Simulation summary

compound & theory & transition-state Ru–C bond length for the bond being broken [Å] & magnitude of the imaginary vibrational wavenumber at the saddle point, slab kept rigid [cm⁻¹] & net QTAIM charge on the adsorbate in the transition state [e] & ΔE_ZPE‡ for the forward reaction [eV] \\
\hline
Ru–CH2CHCHCH2 bond cleavage in adsorbed Ru(CH2CHCHCH2), giving Ru* + CH2CHCHCH2*, on Ru(10-15) & rev-vdW-DF2 & 2.23 & 91 & -0.35 & -0.02 \\